- intermetallic Au3Cu2Ag (C2/m): DFT-r2SCAN (remark: doubtful: the cell and its end members may not have kept one structure) ΔE_mix vs. P4/mmm AuCu and P4/mmm AuAg 35.80 meV/atom